First-principles data

*HCHO → *HCO + *H on CH2CHCH2*-precovered Ir(111), 2.9 CH2CHCH2* nm⁻² (1.03 nm² surface supercell) was studied in r²SCAN+rVV10//rev-vdW-DF2 (remark: not checked against measurements), where its surface reaction energy ΔE, each adsorbate in its own cell equals -0.75 eV.
the reaction O2* → 2 O* on Rh(111) precovered with 2.5 Me-amd per nm² (1.57 nm² cell, Me-amd: N,N'-dimethylacetamidinate) was studied in RPBE//rev-vdW-DF2 (remark: not checked against measurements), where its surface reaction energy ΔE, each adsorbate in its own cell equals -2.40 eV.